Calculated properties

- CH₃OH* → CH₂OH* + H* on Mo(321) already carrying 9.0 × 10¹⁴ CO/cm², simulation cell of 1.11 nm² in the surface plane: r2SCAN+rVV10//rev-vdW-DF2 (remark: not checked against measurements; the layer rearranges into a higher form than its reference, and a lower one may exist; the layer has a lower arrangement that the search missed; the search may have missed a lower arrangement of the layer) reaction energy (each species adsorbed separately) 0.17 eV
- CH₂CC* → CHCC* + H* step on Al-terminated D0₂₃-ZrAl₃(110): optB88-vdW//rev-vdW-DF2 (remark: not checked against measurements) reaction energy (each species adsorbed separately) 0.01 eV
- reaction Ru(Me-amd)2* → Ru(Me-amd)* + Me-amd* on Al/Ru-terminated RuAl(110), Me-amd: N,N'-dimethylacetamidinate: r2SCAN+rVV10//rev-vdW-DF2 (remark: this method puts whole depositions too far uphill; the slab's lower magnetic state isn't used) reaction energy (each species adsorbed separately) 0.65 eV
- bare anatase TiO₂(001) surface, etch step F2(g) → F (on 1 O and 2 Ti) + F (on 1 Ti), with the surface's Ti-O parted (F2 breaking its F-F bond), lateral cell area of 1.28 nm²: r2SCAN+rVV10 (remark: not checked against measurements; the surface is metastable, as it has a lower form) reaction energy (from the separated reactants to the product) -3.67 eV
- W(110) surface reaction step Al(CH₃)₂(s) + WCl₆(s) → Al(CH₃)₂Cl(s) + WCl₅(s), with (s) denoting an adsorbed surface species: r2SCAN+rVV10//rev-vdW-DF2 (remark: this method puts whole depositions too far uphill) reaction energy (each species adsorbed separately) -3.71 eV
- non-crystalline La₂Si₂O₇, reaction Si-O + HBr → Si-Br + H-O of one molecule with one Si-O bond, one typical bond, r(Si–O) = 1.63 Å, CN(attacked Si) = 4 O, CN(leaving O) = 1 Si + 2 La, θ at O = 103°, 134° relative to the bond: r2SCAN+rVV10 (remark: this method missed its lab check on reaction energies; a learned potential made the glass; other bonds change too; the search is unsure in glasses with a metal; the molecule splits at another bond first) reaction energy (from the free gas and the empty glass, negative if favourable) 0.86 eV
- reaction SiCl* + H* → HCl* + Si* on Si/Ti-terminated Ti5Si3(0001): rev-vdW-DF2 (remark: not checked against measurements; the program warned about an electronic state) reaction energy (each species adsorbed separately) 2.22 eV
- α-cristobalite SiO₂(101) surface with a single-silanol density of 4.9 nm⁻², reaction O-GaEt2* + OH → O-GaEt(OH)* + Et (ligand's substitution by a radical; following O-H* + GaEt3 → O-GaEt2* + C2H6; the grafted Ga is bonded to one O and one OH of the surface), 1.63 nm² slab cell: r2SCAN+rVV10 (remark: not checked against measurements) reaction energy (from the separated reactants to the separated products) -1.78 eV, reaction energy (from the separated reactants to the separated products, at the best site found) -1.98 eV, reaction energy (from the separated reactants to the adsorbed products, before desorption) -2.09 eV, desorption energy of the gaseous product 0.31 eV
- the reaction SiCl2F* → SiCl2* + F* on Si/Ti-terminated C54-TiSi2(131) (axes a < b < c): r2SCAN+rVV10//rev-vdW-DF2 (remark: not checked against measurements) reaction energy (each species adsorbed separately) -0.93 eV
- Si₂H₆* → SiH₃SiH₂* + H* over RuSi(110) in the CsCl structure type, Ru/Si-terminated, carrying 2.1 TMM/nm², 0.97 nm² cell, tmm: trimethylenemethane: RPBE//rev-vdW-DF2 (remark: not checked against measurements; an adsorbate has partly split; it may split as it lands; a bond is so stretched that an adsorbate may be little more than its pieces) reaction energy (each species adsorbed separately) -0.19 eV
- reaction HfCp2Cl2* + H* → HfCpCl2* + CpH* on Hf/N-terminated HfN(100): r2SCAN+rVV10//rev-vdW-DF2 (remark: this method puts whole depositions too far uphill) reaction energy (each species adsorbed separately) -1.01 eV
- H-Si(110) surface with each top Si atom singly terminated, etch step (*Si)(*SiH)2Si• + F2(g) → (*Si)(*SiH)2SiF + F(g) (the dangling bond taking F from F2), periodic slab with a lateral area of 1.25 nm²: rev-vdW-DF2//r2SCAN+rVV10 (remark: not checked against measurements; other bonds change too) reaction energy (from the separated reactants to the separated products) -3.66 eV, reaction energy (from the separated reactants to the adsorbed products, before desorption) -7.46 eV, desorption energy of the gaseous product 3.80 eV
- β-Si₃N₄(101̄0) surface without terminating groups, etch step HCl(g) → Cl (on 1 Si) + H (on 1 N) (HCl splitting its H-Cl bond, starting over Si and N), periodic slab with a lateral area of 1.32 nm²: r2SCAN+rVV10 (remark: not checked against measurements) reaction energy (from the separated reactants to the product) -4.21 eV
- bare Co(0001), reaction InMe3 → InMe2* + Me* (dissociative adsorption), 0.84 nm² cell: RPBE//r2SCAN+rVV10 (remark: not checked against measurements) reaction energy (from the separated reactants to the product) -0.83 eV, reaction energy (from the separated reactants to the product, at the best site found) -0.93 eV
- decomposition of surface-bound Si₃H₈ to surface-bound SiH₃SiH₂SiH₂ and H on Si-terminated PtSi(011) (b < a < c) bearing an Si precoverage of 15.8 per nm², simulation cell of 1.58 nm² in the surface plane: optB88-vdW//rev-vdW-DF2 (remark: not checked against measurements; the surface itself rearranges; the layer rearranges into a lower form than its reference; an adsorbed state may be short-lived; the search may have missed a lower arrangement of the layer) reaction energy (each species adsorbed separately) -1.59 eV
- reaction Ni(dmap)2* + H* → Ni(dmap)* + Hdmap* on Ni/Si-terminated NiSi(010) (axes b < a < c), Hdmap: 1-dimethylamino-2-propanol, dmap: 1-dimethylamino-2-propoxide: RPBE//rev-vdW-DF2 (remark: this method puts whole depositions too far uphill; may include a sideways shift of the top layer, which this method favours) reaction energy (each species adsorbed separately) -0.86 eV
- CuCl(110), ligand transfer Cl* + Si(CH3)3(NMe2) → NMe2* + SiCl(CH3)3, which hands NMe2 to a top Cu atom (originally bonded to 3 Cl), 1.60 nm² cell: ωB97M-V//r2SCAN+rVV10 (remark: not checked against measurements; the whole slab distorted, so it may not be the real surface) reaction energy (from the separated reactants to the separated products, in the surface's lowest form found) 0.43 eV
- monoclinic HfO₂(1̄11) with hydroxyl coverages of 2.3 OH/nm² (terminal) and 2.3 OH/nm² (bridging), reaction O-H* + MoF6 → O-MoF5* + HF (first ligand exchange), 1.31 nm² slab cell: HSE06-D3(BJ)//r2SCAN+rVV10 (remark: not checked against measurements; a surface atom is also pulled from its site; other bonds change too) reaction energy (from the separated reactants to the separated products) -2.91 eV
- α-AlF₃(011̄2) carrying one AlF₃ adspecies, ligand transfer F* + Sn(acac)2 → acac* + SnF(acac), which hands acac to the added Al atom (originally bonded to 5 F), lateral cell area of 1.92 nm²: RPBE//r2SCAN+rVV10 (remark: not checked against measurements; the product has a lower form) reaction energy (from the most strongly bound state found to the separated products) 0.20 eV
- hydroxylated bixbyite In₂O₃(111), OH_br density = 3.4 nm⁻² (br = bridging), reaction O-H* + O-InCl2* → (O)2InCl* + HCl (later ligand exchange; following O-H* + InCl3 → O-InCl2* + HCl; the grafted In is bonded to one O and one OH of the surface), 1.78 nm² slab cell: ωB97M-V//r2SCAN+rVV10 (remark: not checked against measurements) reaction energy (to the separated products) 2.78 eV, reaction energy (to the separated products, at the best site found) 2.34 eV, reaction energy (to the adsorbed products, before desorption) 2.33 eV, desorption energy of the gaseous product 0.44 eV
- reaction ZrCp2Cl2* → ZrCp2Cl* + Cl* on Si-terminated ZrSi2(021) (axes c < a < b): r2SCAN+rVV10//rev-vdW-DF2 (remark: this method puts whole depositions too far uphill) reaction energy (each species adsorbed separately) -0.43 eV
- the reaction Rh(hfac)* → Rh* + hfac* on Rh(100), hfac: hexafluoroacetylacetonate: optB88-vdW//rev-vdW-DF2 (remark: this method puts whole depositions too far uphill; a bond is so stretched that an adsorbate may be little more than its pieces) reaction energy (each species adsorbed separately) -0.07 eV
- HCOOH(ads) → COOH(ads) + H(ads) on Ru(101̄5) at an O precoverage of 8.9 nm⁻², simulation cell of 1.35 nm² in the surface plane: rev-vdW-DF2 (remark: not checked against measurements; the search may have missed a lower arrangement of the layer) reaction energy (each species adsorbed separately) 0.32 eV
- surface reaction CHCNH₂* → CHCNH* + H* over η2-CuAl(001) (Al/Cu termination, b < c < a setting): rev-vdW-DF2 (remark: not checked against measurements) reaction energy (each species adsorbed separately) 0.11 eV